[r2SCAN meta-GGA] GaAs (gallium arsenide), defect pair of Si at the As position and Si at the As position (SiAs–SiAs), q = 0 (remark: such values missed their lab check; the ground state's spin is unsure; one k-point can split like atoms by about 0.3 eV): initial-state As 3d core-level binding energy shift relative to the pristine crystal, averaged over 2 atoms at 3.5 Å from the defect center (lower value of 2 inequivalent site types at that distance) = -0.17 eV, initial-state As 3d core-level binding energy shift relative to the pristine crystal for an atom 3.5 Å from the defect center (higher value of 2 inequivalent site types at that distance) = -0.10 eV, initial-state EB(defective) − EB(pristine) for As 3d, averaged over 2 atoms 4.5 Å from the defect center = -0.13 eV, As 3d binding energy shift relative to defect-free bulk in the initial-state approximation (single atom 5.3 Å from the defect centre) = -0.06 eV, As 3d binding energy shift relative to defect-free bulk in the initial-state approximation (single atom 6.0 Å from the defect centre) = 0.03 eV